{"formula": "In-Ga-Zn oxide (amorphous, 2:1:1 metal atomic ratio)", "case": "In atom (bonded to 6 O; 2.71 Å from the defect) at interstitial H (charge -1; as a hydroxyl; nearest metals Ga at 2.4 Å, In at 2.7 Å, In at 2.9 Å, Zn at 2.9 Å and In at 3.1 Å)", "xc": "HSE06 on r2SCAN geometries", "remark": "such values missed their lab check, which had only other elements; a learned potential made the glass; the structure isn't a minimum in HSE06; it may ionize in a larger cell; metals trap two of the electrons, and in HSE06 such forms are almost never as stable as charge +1; includes a lasting rearrangement of the glass", "C_Q (e²qQ/h) of ¹¹⁵In [MHz]": -99}
{"formula": "amorphous InGaZnO4 (cooled at 270 K/ps)", "case": "In atom (bonded to 6 O; 2.74 Å from the defect) at interstitial H (charge -1; as a hydroxyl; nearest metals Zn at 2.3 Å, In at 2.5 Å, In at 2.6 Å, In at 2.7 Å and In at 2.9 Å)", "xc": "HSE06 on r2SCAN geometries", "remark": "such values missed their lab check, which had only other elements; a learned potential made the glass; metals trap two of the electrons, and in HSE06 such forms are almost never as stable as charge +1", "C_Q (e²qQ/h) of ¹¹⁵In [MHz]": -307}
{"formula": "In-Ga-Zn oxide (amorphous, 4:1:1 metal atomic ratio)", "case": "In atom (bonded to 5 O; 3.40 Å from the defect) at interstitial H (charge +1; as a hydroxyl; nearest metals In at 2.6 Å, Zn at 2.6 Å, In at 2.7 Å, In at 2.8 Å and Ga at 3.2 Å)", "xc": "LAK on r2SCAN geometries", "remark": "such values missed their lab check, which had only other elements; a learned potential made the glass; the sign means little, as η is near 1", "C_Q (e²qQ/h) of ¹¹⁵In [MHz]": -152}
{"formula": "In-Ga-Zn oxide (amorphous, 10:1:1 metal atomic ratio)", "case": "In atom (bonded to 4 O; to 5 O without the defect; 2.33 Å from the defect) at an O vacancy holding two H (charge +2; as one H on metal and a hydroxyl; the missing O was bonded to 3 In; nearest metals In at 1.8 Å, In at 2.3 Å, In at 2.3 Å, In at 3.2 Å and In at 3.6 Å)", "xc": "HSE06 on r2SCAN geometries", "remark": "such values missed their lab check, which had only other elements; a learned potential made the glass", "C_Q (e²qQ/h) of ¹¹⁵In [MHz]": -301}
{"formula": "In-Ga-Zn oxide (amorphous, 4:2:3 metal atomic ratio)", "case": "In atom (bonded to 5 O and 1 H; to 6 O without the defect; 2.05 Å from the defect) at an O vacancy holding two H (charge +2; as one H on metal and a hydroxyl; the missing O was bonded to 3 In; nearest metals In at 2.0 Å, In at 2.2 Å, In at 2.2 Å, Ga at 3.0 Å and Zn at 3.1 Å)", "xc": "LAK on r2SCAN geometries", "remark": "such values missed their lab check, which had only other elements; a learned potential made the glass", "C_Q (e²qQ/h) of ¹¹⁵In [MHz]": -296}
{"formula": "In-Ga-Zn oxide (amorphous, 3:1:1 metal atomic ratio)", "case": "In atom (with a share of the trapped electrons; neighbours O at 2.08, 2.16 and 2.18 Å; nearest metal Ga at 2.69 Å; 3.93 Å from the defect) at interstitial H (charge -1; as a hydroxyl; nearest metals In at 2.4 Å, In at 2.5 Å, In at 2.9 Å, Ga at 2.9 Å and Ga at 3.3 Å)", "xc": "HSE06 on r2SCAN geometries", "remark": "such values missed their lab check, which had only other elements; a learned potential made the glass; metals trap two of the electrons, and in HSE06 such forms are almost never as stable as charge +1", "C_Q (e²qQ/h) of ¹¹⁵In [MHz]": -304, "ηQ": 0.73}
{"formula": "amorphous ternary oxide containing indium and zinc in a mole ratio of 1 to 1", "case": "In atom (bonded to 5 O; to 6 O without the defect; 2.34 Å from the defect) at an O vacancy (charge 0; the missing O was bonded to 2 In and 2 Zn; nearest metals Zn at 1.6 Å, In at 2.0 Å, Zn at 2.1 Å, In at 2.3 Å and Zn at 3.4 Å)", "xc": "r²SCAN", "remark": "such values missed their lab check, which had only other elements; a learned potential made the glass; it may ionize in a larger cell", "C_Q (e²qQ/h) of ¹¹⁵In [MHz]": -236, "ηQ": 0.11}
{"formula": "In-Ga-Zn oxide (amorphous, 3:1:2 metal atomic ratio)", "case": "In atom (bonded to 5 O at 2.06 to 2.30 Å), defect-free, quenched sample 3", "xc": "r²SCAN", "remark": "such values missed their lab check, which had only other elements; a learned potential made the glass", "C_Q (e²qQ/h) of ¹¹⁵In [MHz]": 174, "ηQ": 0.61}
{"formula": "amorphous In-Ga oxide (In:Ga = 2:1)", "case": "In atom (bonded to 6 O at 2.08 to 2.27 Å), defect-free, quenched sample 1", "xc": "LAK on r2SCAN geometries", "remark": "such values missed their lab check, which had only other elements; a learned potential made the glass; the sign means little, as η is near 1", "C_Q (e²qQ/h) of ¹¹⁵In [MHz]": -185}
{"formula": "In-Ga-Zn oxide (amorphous, 2:1:3 metal atomic ratio)", "case": "In atom (bonded to 5 O; to 6 O without the defect; 2.44 Å from the defect) at an O vacancy holding one H (charge +1; as H on metal; the missing O was bonded to 2 In and 2 Zn; nearest metals In at 1.9 Å, Zn at 1.9 Å, In at 2.4 Å, Zn at 2.4 Å and Zn at 3.7 Å)", "xc": "LAK on r2SCAN geometries", "remark": "such values missed their lab check, which had only other elements; a learned potential made the glass", "C_Q (e²qQ/h) of ¹¹⁵In [MHz]": -134}